{"formula": "Ce2FeGe4", "sg": "Amm2", "xc": "PET-OMat-S (machine-learned potential)", "G_VRH [GPa]": 41.28, "Young's modulus (Voigt–Reuss–Hill average) [GPa]": 105.1, "VRH Poisson's ratio": 0.273, "longitudinal wave speed cL in a polycrystal [km s⁻¹]": 4.251, "vt (polycrystal) [km s⁻¹]": 2.377, "ΘD (elastic) [K]": 288.6}
{"formula": "Rb2AuCuSe2", "sg": "C2/m", "xc": "PET-OMAD-S+D3(BJ) (machine-learned potential)", "G_VRH [GPa]": 5.93, "Young's modulus (Voigt–Reuss–Hill average) [GPa]": 16.23, "VRH Poisson's ratio": 0.370, "longitudinal wave speed cL in a polycrystal [km s⁻¹]": 2.321, "vt (polycrystal) [km s⁻¹]": 1.054, "ΘD (elastic) [K]": 113.1}
{"formula": "La2ZnPtO6", "sg": "P21/c", "xc": "MACE-MPA-0 (machine-learned potential)", "G_VRH [GPa]": 43.85, "Young's modulus (Voigt–Reuss–Hill average) [GPa]": 119.1, "VRH Poisson's ratio": 0.358, "longitudinal wave speed cL in a polycrystal [km s⁻¹]": 4.971, "vt (polycrystal) [km s⁻¹]": 2.335, "ΘD (elastic) [K]": 332.0}
{"formula": "HfTa3V4", "sg": "Cmmm", "xc": "MACE-MPA-0 (machine-learned potential)", "G_VRH [GPa]": 36.95, "Young's modulus (Voigt–Reuss–Hill average) [GPa]": 102.2, "VRH Poisson's ratio": 0.382, "longitudinal wave speed cL in a polycrystal [km s⁻¹]": 4.052, "vt (polycrystal) [km s⁻¹]": 1.769, "ΘD (elastic) [K]": 234.8}
{"formula": "calcium dihydride (CaH2)", "sg": "P4/nmm", "xc": "HSE", "G_VRH [GPa]": 32.09, "Young's modulus (Voigt–Reuss–Hill average) [GPa]": 77.66, "VRH Poisson's ratio": 0.210, "longitudinal wave speed cL in a polycrystal [km s⁻¹]": 6.761, "vt (polycrystal) [km s⁻¹]": 4.097, "ΘD (elastic) [K]": 585.8}
{"formula": "K2TeAt6", "sg": "I4/m", "xc": "PET-MAD-S 1.6 (machine-learned potential)", "G_VRH [GPa]": 3.41, "Young's modulus (Voigt–Reuss–Hill average) [GPa]": 9.04, "elastic stiffness coefficient c11 [GPa]": 17.72, "elastic stiffness coefficient c12 [GPa]": 2.03, "elastic stiffness coefficient c13 [GPa]": 6.07, "elastic stiffness coefficient c33 [GPa]": 14.52}
{"formula": "Ru2Sn3Pb", "sg": "Fmm2", "xc": "PET-OMat-S (machine-learned potential)", "G_VRH [GPa]": 52.98, "Young's modulus (Voigt–Reuss–Hill average) [GPa]": 136.6, "VRH Poisson's ratio": 0.289, "longitudinal wave speed cL in a polycrystal [km s⁻¹]": 4.169, "vt (polycrystal) [km s⁻¹]": 2.272, "ΘD (elastic) [K]": 275.0}
{"formula": "Hf2AlC", "sg": "P63/mmc", "case": "on the lattice of Ta2AlC", "xc": "PET-MAD-S 1.6 (machine-learned potential)", "G_VRH [GPa]": 134.5, "Young's modulus (Voigt–Reuss–Hill average) [GPa]": 334.3, "elastic stiffness coefficient c11 [GPa]": 411.0, "elastic stiffness coefficient c12 [GPa]": 114.4, "elastic stiffness coefficient c13 [GPa]": 146.4, "elastic stiffness coefficient c33 [GPa]": 318.7}
{"formula": "Tl2PdF3I", "sg": "Amm2", "xc": "SevenNet-l3i5 (machine-learned potential)", "G_VRH [GPa]": 5.44, "Young's modulus (Voigt–Reuss–Hill average) [GPa]": 14.60, "VRH Poisson's ratio": 0.343, "longitudinal wave speed cL in a polycrystal [km s⁻¹]": 1.799, "vt (polycrystal) [km s⁻¹]": 0.879, "ΘD (elastic) [K]": 102.5}
{"formula": "WCo6", "sg": "I4/mmm", "xc": "PET-OMat-S (machine-learned potential)", "G_VRH [GPa]": 95.05, "Young's modulus (Voigt–Reuss–Hill average) [GPa]": 247.4, "elastic stiffness coefficient c11 [GPa]": 350.0, "elastic stiffness coefficient c12 [GPa]": 113.7, "elastic stiffness coefficient c13 [GPa]": 174.0, "elastic stiffness coefficient c33 [GPa]": 252.9}
{"formula": "Au15AgSn4", "sg": "P4/mmm", "case": "same cell size and shape as Pd15AgSn4", "xc": "PET-OMat-S (machine-learned potential)", "G_VRH [GPa]": 23.38, "Young's modulus (Voigt–Reuss–Hill average) [GPa]": 67.96, "elastic stiffness coefficient c11 [GPa]": 269.3, "elastic stiffness coefficient c12 [GPa]": 229.4, "elastic stiffness coefficient c13 [GPa]": 232.9, "elastic stiffness coefficient c33 [GPa]": 262.2}
{"formula": "Ti2Fe2Ir2AlGa", "sg": "P-4m2", "xc": "GGA-PBEsol", "G_VRH [GPa]": 124.2, "Young's modulus (Voigt–Reuss–Hill average) [GPa]": 316.8, "elastic stiffness coefficient c11 [GPa]": 404.1, "elastic stiffness coefficient c12 [GPa]": 140.8, "elastic stiffness coefficient c13 [GPa]": 159.5, "elastic stiffness coefficient c33 [GPa]": 386.5}